First-principles data

Crystal, Space group, Case, Method, Remark, Result
cubic aluminum arsenide, -, "vacancy-assisted diffusion of substitutional Sn on Al sites, path: the lowest for long-range travel, charge -2", r²SCAN, a rival form or path lies close; not checked against measurements, "Em(ΔV/V0 = -1.5%, hydrostatic strain) 1.938 eV; Em(ΔV/V0 = +1.5%, hydrostatic strain) 1.970 eV; migration energy at -2% biaxial strain in the (001) plane for the most favorable orientation 1.726 eV; migration energy at +2% biaxial strain in the (001) plane for the most favorable orientation 1.834 eV; lowest migration barrier over all orientations with uniaxial stress along [110] giving -1% strain 1.887 eV; lowest migration barrier over all orientations with uniaxial stress along [110] giving +1% strain 1.928 eV"
theta-Al2O3, C2/m, "Cl migration by the interstitial mechanism, path: the lowest for long-range travel along one line, charge +1", r²SCAN, a rival form or path lies close; not checked against measurements, "Em(ΔV/V0 = -1.5%, hydrostatic strain) 0.226 eV; Em(ΔV/V0 = +1.5%, hydrostatic strain) 0.263 eV; diffusion barrier at -2% equibiaxial strain in the (001) plane 0.103 eV; diffusion barrier at +2% equibiaxial strain in the (001) plane 0.241 eV; migration energy at -1% strain under uniaxial stress along [100] 0.332 eV; migration energy at +1% strain under uniaxial stress along [100] 0.152 eV"